Computed values

R3m InGaZnO4 with 11.1% of the Ga atoms replaced by Ce (1.4×10²¹ cm⁻³) (gallium and zinc occupying different crystal layers, neutral dopant superlattice, r2SCAN cell parameters of the undoped host, SOC excluded) was studied in DFT-r2SCAN (remark: not checked against measurements; dopant states pin the Fermi level, so the carrier count is an estimate), where its CBM weight on Ce equals 6.1 % and its exchange splitting of the conduction band minimum (minority minus majority spin) equals 0.066 eV.